Formula & Symmetry & Theory & Result \\
\hline
SnInTlMgS$_4$ & I222 & rev-vdW-DF2 & m$_e$* 0.34 m₀ \\
Ga$_2$ZnMgSr & I-4m2 & PET-OMat-S (machine-learned potential) & minimum optical phonon frequency ω$_{min}$ at the Γ point (imaginary modes negative) 83.49 1/cm \\